Calculated properties

At the harmonic transition-state theory on RPBE//rev-vdW-DF2 level, the reaction (CH3)2NNH2* + O* → CH3N(CH2)NH2* + OH* on Mo(110) shows a log10(k_f/s⁻¹) at 200 °C, per site at unit coverages of -1.9, a log10(k_f/s⁻¹) at 300 °C, per site at unit coverages of 0.6, a log10(k_f/s⁻¹) at 400 °C, per site at unit coverages of 2.3 and a log₁₀(k_−1/s⁻¹), reverse step, per site with θ = 1 for each reacting adsorbate, T = 300 °C of 5.0. At the ωB97M-V/SMD//B3LYP-D4 level, the aqueous cleavage of the Ge-H bond of GeH(GeH3)2-H (a cluster model of germanium) by OH⁻ (3 further explicit waters, etchant at 1 mol/L, direct path with no adduct) (remark: this method missed its lab check; no saddle was found, so a constrained structure stands in for it) shows a Gibbs free energy of the first transition state (Ge-O bond formation and Ge-H bond cleavage) relative to the separated reactants at 25 °C of 121.4 kJ/mol. At the RPBE//r2SCAN+rVV10 level, the reaction O-H* + AlMe3 → O-AlMe2* + CH4 (first ligand exchange) on amorphous Ta2O5 with 4.7×10¹⁴ OH/cm² (1.27 nm² simulation cell) (remark: r2SCAN+rVV10 missed its lab check on barriers; one patch of a glass that a learned potential made) shows an activation barrier relative to the adsorbed state of 0.09 eV, an apparent barrier referenced to separated reactants of -0.40 eV and a ΔE‡_rev (adsorbed products) of 1.53 eV. According to optB88-vdW//r2SCAN+rVV10, the reaction O-H* + HfCpCl3 → O-Hf(C5H5)Cl2* + HCl (HfCpCl3 = trichloro(cyclopentadienyl)hafnium) on amorphous MoO3 with 4.1 OH/nm² (model of the native oxide on Mo) (1.46 nm² periodic slab model) (remark: r2SCAN+rVV10 missed its lab check on barriers; one patch of a glass that a learned potential made) has an activation energy from the adsorbed state of 0.59 eV and a transition-state energy referenced to the reactants at infinite separation of -0.61 eV. At the vdW-DF2 level, TiBr4 adsorbed on the Ru(0001)(2×2)-O surface with O in hcp hollows at 1/4 ML (molecular adsorption, coverage 0.99 nm⁻²) (remark: not checked against measurements; partly dissociated, with a bond stretched by over 18%; at best metastable, as a reacted form is lower in r2SCAN+rVV10; a bond of the surface opens) shows an adsorption energy E_ads (negative = exothermic) of -1.71 eV. According to rev-vdW-DF2, SiBrN(CH3)2 adsorbed on the Si-terminated (10-11) surface of hexagonal MoSi2 (remark: this method missed its lab check) has a formation energy with gas-phase CH4, NH3, SiH4, HBr and H2 molecules as reference of -0.97 eV. At the r2SCAN-D4//ωB97X-D3(BJ) level, the gas-phase reaction HfCl4 + Si(OH)(NH2)3 → Hf(OSi(NH2)3)Cl3 + HCl (second reactant: a molecular model of a silanol on nitride; surface modeled: silicon nitride) (remark: not checked against measurements; the saddle lies below the separated products; another of the model's groups binds in the highest saddle, which may lie too low) shows a Δ‡H at 298 K (singlet PES, referenced to separated reactants) of -56.1 kJ/mol. According to rev-vdW-DF2//r2SCAN+rVV10, the reaction O(surface) + F2(g) → 2 F(surface) + 1/2 O2(g) on fluorine-modified amorphous InGaZnO4 (bare starting surface, 1.7 substitutions/nm², each replacing one O with 2 F) (in-plane supercell area: 1.16 nm2) (remark: not checked against measurements; one patch of a glass that a learned potential made) has a mean reaction energy between zero coverage and this coverage of -4.75 eV. According to LAK on r2SCAN geometries, a Zn atom (bonded to 4 O at 1.88 to 2.18 Å) in a-In–Ga–Zn–O with cation ratio In:Ga:Zn = 1:3:2 (melt-quench model no. 5, without defects) (remark: such values missed their lab check; a learned potential made the glass; the sign means little, as η is near 1) has a C_Q (e²qQ/h) of ⁶⁷Zn of 28.1 MHz. According to r2SCAN+rVV10, the band of the bend of NH bonded to C and two Cu (mixed with the skeletal bend at CH bonded to two C; skeletal bend at C bonded to two C and N; the 4th highest in wavenumber of 4 such; one mode per cell) at the reacting site after the step aniline → NHPh* + H* (aniline dissociates at a bond to H) on bare Cu(111) surface (slab model with a cell area of 0.9 nm²) (remark: not checked against measurements; the product may have lower forms) has an out-of-plane IR intensity per cell of 0.9 km/mol. According to r2SCAN on r2SCAN+rVV10 geometries, Ba in place of Al at the 180° domain wall on (10-10) in wurtzite AlN (the zigzag inversion boundary IDB*, charge -1, one defect per 93 Å² of wall, wall moving held flat) (remark: not checked against measurements) has a DW migration barrier, defect-free, same wall area of 3.110 eV. At the scalar-relativistic Hartree-Fock level, an isolated system of one neutral helium atom and one neutral iron atom (lowest potential curve found, separated-atom asymptote set to zero) (remark: not checked against measurements) shows a pair potential V(r) at r = 0.05 Å of 10381.4 eV, a pair potential V(r) at r = 0.07 Å of 6559.4 eV, a pair potential V(r) at r = 0.1 Å of 3876.1 eV, a pair potential V(r) at r = 0.125 Å of 2731.6 eV, a pair potential V(r) at r = 0.15 Å of 2021.4 eV and a pair potential V(r) at r = 0.2 Å of 1202.7 eV.